Formula, Space group, System, Functional, Remark, Result
BaHgF4, R-3m, at 8 GPa, GW (G₀W₀@PBE), -, calculated VBM–CBM gap 4.7 eV
ordered Sn₀.₂₅Ge₀.₁₂₅Si₀.₆₂₅, "P3m1, trigonal", -, r²SCAN, doubtful: it includes the strain energy of another functional's geometry, formation energy per atom 0.2 eV atom⁻¹
PbCr₃O₇, "P2₁/m, monoclinic", -, PBE+U, -, highest spin magnetic moment among all atomic sites 2.600 μ_B
ordered SnS₁.₅Se₀.₅, -, free-standing 2D crystal, HSEsol, -, calculated lowest direct bandgap 1.861 eV
Bi2ScAlO6, P-6m2, -, PBEsol, -, volume 14 A^3/atom
CdMnSSe, "P3m1, trigonal", ferromagnetic (101̄0) sheets with alternating magnetization, vdW-DF-C09, -, calculated VBM–CBM gap 0.9 eV
PtNi, R-3m, -, SevenNet-0 (machine-learned potential), -, volume 14 A^3/atom
BiPTe₂, "P3m1, trigonal", -, PBE+D3(BJ), -, volume 28 A^3/atom
YInGa₂N₄, "Cm, monoclinic", -, PET-OMat-S (machine-learned potential), -, volume 12 A^3/atom
Li₂RuAl, "F4̄3m, cubic", -, PBEsol, -, crystallographic density Dx 4.514 g/cm3; mean nearest-neighbour distance 2.569 Å; a-axis lattice constant 5.933 Å; mean distance between the ruthenium site and the 8 closest atoms 2.569 Å
TaV₅N₆, "P6̄m2, hexagonal", -, PBE, -, crystallographic density Dx 7.894 g/cm3; mean nearest-neighbour distance 2.093 Å; a-axis lattice constant 2.794 Å; unit-cell edge length c 16.17 Å; mean distance between the vanadium site and the 6 closest atoms 2.085 Å
Cs₂HgO₂, "I4/mmm, tetragonal", -1% isotropic strain within the (001) plane, PBE, -, perpendicular strain ε⊥ along the (001) normal 0.703 %